An O atom (bonded to 2 In and 1 Zn; 2.84 Å from the defect) at interstitial H (charge -1; as H on metal; nearest metals In at 1.8 Å, In at 1.9 Å, Ga at 3.1 Å, Ga at 3.3 Å and In at 3.3 Å) in amorphous phase of In-Ga-Zn-O with 10:1:1 cation stoichiometry was studied in LAK on r²SCAN geometries (remark: such values missed their lab check; a learned potential made the glass; usually not the lowest form at this charge; includes a lasting rearrangement of the glass), where its NQCC C_Q for ¹⁷O equals 4.90 MHz. Within HSE06-D3//r²SCAN+rVV10, HCl adsorbate on a bare silicon (100) substrate, p(2×2) buckled-dimer surface (undissociated, 0.85 molecules/nm²) (remark: the same calculation in r2SCAN+rVV10 missed its lab check; at best metastable, as a reacted form is lower in r2SCAN+rVV10) is found to have an E_ad (negative values indicate attraction to the surface) of -0.43 eV. Mo(321) with adsorbed MoI was studied in rev-vdW-DF2 (remark: some starts fell apart, so it may be short-lived), where its Bader charge on the adsorbate (net) equals -0.40 e, its ΔWF on adsorption, 1.11 nm² per adsorbate equals -0.09 eV and its highest harmonic wavenumber of the adsorbate equals 217 cm⁻¹. The N–Sn complex (N_O–Sn_In) in InGaZnO4 [P2/m, monoclinic] (q = 0 defect at the O position 1.94 Å from 1 Ga and 2.21–2.23 Å from 3 In and the In position 2.17–2.23 Å from 6 O, row-type Ga/Zn arrangement) was studied in r²SCAN (remark: such values missed their lab check), where its initial-state O 1s core-level shift (CLS) in binding energy vs. pristine bulk, mean over 2 atoms 2.3 Å from the defect centre equals 0.11 eV, its initial-state O 1s core-level shift (CLS) in binding energy vs. pristine bulk, mean over 2 atoms 2.5 Å from the defect centre equals 0.29 eV, its initial-state chemical shift of the oxygen 1s binding energy for one atom 3.0 Å from the centre of the defect, referenced to the perfect lattice equals -0.06 eV, its initial-state chemical shift of the oxygen 1s binding energy for one atom 3.2 Å from the centre of the defect, referenced to the perfect lattice equals 0.31 eV, its initial-state chemical shift of the oxygen 1s binding energy for one atom 3.4 Å from the centre of the defect, referenced to the perfect lattice equals -0.18 eV and its initial-state O 1s core-level shift (CLS) in binding energy vs. pristine bulk, mean over 2 atoms 3.7 Å from the defect centre equals -0.08 eV. The reaction BuSH → SBu* + H* (by S-H scission; BuSH = butanethiol) on amorphous HfO2 with a surface F density of 6.7 nm⁻² (1.19 nm² periodic slab, gas held at 10 Pa) was studied in transition-state theory on r²SCAN+rVV10 (remark: this method missed its lab check on sticking probabilities; includes a rearrangement of the surface; one patch of a glass that a learned potential made; the slab has a lower form; with estimated vibrations), where its log₁₀ of the Arrhenius prefactor for the surface reaction starting from the adsorbed state, in s⁻¹, at 250 °C equals 12.7 and its log10 of the surface reaction rate constant relative to the adsorbed state, k in s⁻¹, T = 250 °C equals 4.2. H3PO4-assisted hydrolysis of the Si–O bond in Si(OH)3-OTi(OH)3 (titanium silicate cluster model) in aqueous solution (3 added explicit waters, c(etchant) = 1 mol/L, along the associative path) was studied in ωB97M-V/C-PCM//B3LYP-D4 (remark: this method missed its lab check; the metal has fewer neighbors than in many solids, so may react far more easily than its film; the metal may hold too few waters; forms with a further bridge, which can be much lower, were left out), where its effective activation Gibbs energy at 25 °C (maximum rise above the lowest preceding minimum, reactants included) equals 101.4 kJ mol⁻¹ and its decadic logarithm of the Eyring–Polanyi rate per bond in s⁻¹ at 25 °C with etchant at 1 mol dm⁻³ equals -5.0. The N–vacancy complex (N_O–V_O) in beta-Ga2O3 [C2/m, monoclinic] (charge +2, spin 1/2, on the O site with 4 Ga at a mean 2.01 Å and the O site with 3 Ga at a mean 1.87 Å, about C1 symmetry, nucleus: Ga with 6 O at 1.92 to 2.09 Å, 3.43 Å from the atom with the most spin) was studied in PBEsol on HSE06 geometries, where its ⁶⁹Ga quadrupole coupling constant equals 11.8 MHz and its local spin population from Voronoi analysis equals -0.001 electrons. the decomposition of adsorbed HF to adsorbed atomic F and H on silicon-terminated PtSi(011) (b < a < c axis convention) was studied in r²SCAN+rVV10//rev-vdW-DF2 (remark: not checked against measurements), where its energy change of the surface reaction, each species adsorbed on its own equals -2.59 eV. Within ωB97M-V//ωB97X-D3(BJ), the gas-phase dissociation Ir(CO)(NH3)⁻ → Ir(NH3)⁻ (as loosely held pieces) + CO (remark: not checked against measurements; unsure, as CCSD(T) disagrees; includes a large, rough spin-orbit shift) is found to have a dissociation energy D_0 of 2.80 eV. Within r²SCAN on r²SCAN+rVV10 geometries, the reaction Si-H + H2O → Si-OH + H2 of one molecule with one Si-H bond in hydrogenated a-SiCN containing 21 atom % H (Si46N32C26H28 supercell) (at one 1.49 Å bond picked for a low transition state and for a low product, with the attacked Si bonded to 1 H and 3 N, and the leaving H to 1 Si) (remark: the same calculation in r2SCAN+rVV10 missed its lab check on reaction energies; the glass is a bond-switching model; this glass's gap and easiest reactions may be those of defects) is found to have a net reaction energy (zero at infinitely separated molecule and glass, byproduct evolved as free gas, exothermic negative) of -1.26 eV. Within harmonic transition-state theory on r²SCAN+rVV10//rev-vdW-DF2, the reaction CHC(CF2)O* → CHC(CF)O* + F* on Cu(111) (remark: the same calculation in rev-vdW-DF2 missed its lab check on barriers) is found to have a 200 °C forward rate constant, log10(k/s⁻¹) of 8.7, a 300 °C forward rate constant, log10(k/s⁻¹) of 9.5, a 400 °C forward rate constant, log10(k/s⁻¹) of 10.1 and a log10 of the backward rate constant in site⁻¹ s⁻¹ at 300 °C and unit coverages of 6.1. CH4 adsorbed on the Al/Ir-terminated IrAl(110) surface was studied in rev-vdW-DF2 (remark: this method missed its lab check on binding energies), where its Gibbs adsorption energy within the harmonic approximation at 200 °C and 10 Pa equals 0.69 eV, its Gibbs adsorption energy within the harmonic approximation at 300 °C and 10 Pa equals 0.84 eV and its Gibbs adsorption energy within the harmonic approximation at 400 °C and 10 Pa equals 0.99 eV. Within r²SCAN+rVV10//rev-vdW-DF2, the reaction OH* → H* + O* on Al-terminated RuAl(100) (remark: not checked against measurements) is found to have an energy change of the surface reaction, each species adsorbed on its own of 0.29 eV. Within binary-encounter-Bethe (BEB) theory on Hartree-Fock orbitals with an ωB97M-V threshold, gaseous Ti(NMe2)2 (name: bis(dimethylamido)titanium) (remark: not checked against measurements; Hartree-Fock's electronic state may differ from DFT's) is found to have an electron-impact ionization rate constant (Maxwellian EEDF, T_e = 2 eV) of 1.4e-15 m³/s, an electron-impact ionization rate constant (Maxwellian EEDF, T_e = 3 eV) of 7e-15 m³/s, an electron-impact ionization rate constant (Maxwellian EEDF, T_e = 5 eV) of 3.3e-14 m³/s and an electron-impact ionization rate constant (Maxwellian EEDF, T_e = 10 eV) of 1.5e-13 m³/s. Within rev-vdW-DF2, N(CH3)2 adsorbed on Al/Rh-terminated RhAl(110) (remark: this method missed its lab check) is found to have a formation energy referenced to gas-phase CH4, NH3 and H2 of 1.35 eV. Within LAK on r²SCAN geometries, an O atom (bonded to 2 Ga and 1 Zn; to 1 In, 2 Ga and 1 Zn without the defect; 3.77 Å from the defect) at interstitial H (charge +1; as a hydroxyl; nearest metals Ga at 2.3 Å, In at 2.4 Å, Ga at 2.5 Å, Ga at 2.8 Å and In at 3.0 Å) in amorphous phase of In-Ga-Zn-O with 2:1:1 cation stoichiometry (remark: such values missed their lab check; a learned potential made the glass; the sign means little, as η is near 1) is found to have a NQCC C_Q for ¹⁷O of -2.87 MHz. Pt adatom on free-standing DV-graphene was studied in rev-vdW-DF2 on r²SCAN+rVV10 geometries (remark: not checked against measurements; leaving the opening costs more), where its cross-layer diffusion barrier starting at the landing site equals 0.18 eV. Within r²SCAN-D4//PBE0-D3(BJ), the gas-phase reaction MoO2Br → MoOBr + O (remark: not checked against measurements) is found to have a ΔH_rxn at 298 K of 630.2 kJ mol⁻¹. Within HSE, nitrogen substituting for oxygen in amorphous indium gallium zinc oxide (In:Ga:Zn = 4:1:1) (O site, original bond lengths 1.82 Å (Ga), 2.11 Å (In), 2.17 Å (In)) (remark: a learned potential made the glass; not checked against measurements, and a related check on crystals missed; one site in one model) is found to have a ΔE for filling V_O with ½N2 (q = 0 → -1, E_F = E_CBM, negative if favorable) of 0.98 eV and a ΔE for filling V_O with ½N2 (q = +2 → -1, E_F = E_CBM, negative if favorable) of 1.82 eV. Within PBE0-D3(BJ)//ωB97X-D3(BJ), the gas-phase dissociative electron attachment e⁻ + AsH2(SH) → AsH(SH) + H⁻ (remark: not checked against measurements) is found to have a 0 K thermochemical threshold energy of 2.19 eV. Within optB88-vdW//rev-vdW-DF2, a CH2CHCH2 adsorbate layer on Si-terminated IrSi(011), indexed with b < a < c (A = 1.57 nm²) (remark: not checked against measurements) is found to have an E_f per adsorbate at 0.6 nm⁻² (average, referenced to CH4(g) and H2(g)) of 1.93 eV and an E_f per adsorbate at 7.6 nm⁻² (average, referenced to CH4(g) and H2(g)) of 2.99 eV. Within LAK on r²SCAN geometries, an O atom (bonded to 3 Ga; 3.65 Å from the defect) at an O vacancy holding one H (charge -1; as H on metal; the missing O was bonded to 1 In and 2 Ga; nearest metals Ga at 1.5 Å, Ga at 1.7 Å, In at 2.7 Å, Zn at 3.1 Å and In at 3.5 Å) in amorphous In-Ga-Zn oxide (In:Ga:Zn = 1:3:2) (remark: such values missed their lab check; a learned potential made the glass; metals trap two of the electrons, and in HSE06 such forms are almost never as stable as charge +1) is found to have a NQCC C_Q for ¹⁷O of 4.71 MHz. Within HSE06 on r²SCAN geometries, a hydroxyl's H at an O vacancy holding two H (charge +2) in amorphous In2O3 (remark: such values missed their lab check, which had only other elements; a learned potential made the glass) is found to have a mean magnitude of the ²H quadrupolar coupling constant C_Q over 4 sites of 0.275 MHz, a min abs(C_Q) for ²H over 4 sites of 0.259 MHz, a maximum magnitude of the ²H quadrupolar coupling constant C_Q over 4 sites of 0.289 MHz and a SD (1σ) of abs(C_Q) for ²H over 4 sites of 0.015 MHz. Ge-doped wurtzite GaN with Ge on 18.8% of cation sites and charge-compensating vacancies on 6.25% of cation sites (stress-free, Ga36Ge9N48 SQS supercell, one configuration, monodomain) was studied in r²SCAN+rVV10 (remark: not checked against measurements), where its C11 equals 327 GPa, its C12 equals 118 GPa, its C13 equals 85 GPa, its C33 equals 357 GPa and its C44 equals 88 GPa.